{"formula": "Ta₅N₆", "sg": "P6₃/mcm", "case": "substitutional Sb on the N site (Sb_N)", "xc": "optB86b-vdW on r²SCAN geometries", "remark": "not checked against measurements", "solution energy (against bulk Sb and N2) [eV]": 7.14}